Calculated properties

At the r2SCAN+rVV10 level, the reaction MeOH → OMe* + H* (dissociative adsorption) on clean anatase (101) face of TiO2 (slab area 1.16 nm² per cell) shows a length of the new H-O bond in the product of 0.97 Å and a length of the new O-Ti bond in the product of 1.80 Å.
According to DD-r2SCAN, the Au_Al defect in α-Al2O3 [R-3c] (total magnetic moment 1 μB for q = -1 and 0 μB for q = -2) has a mass-weighted displacement ΔQ between the charge states (-1/-2) of 6.20 amu^½ Å and a largest displacement of an atom between the charge states (-1/-2) of 0.42 Å.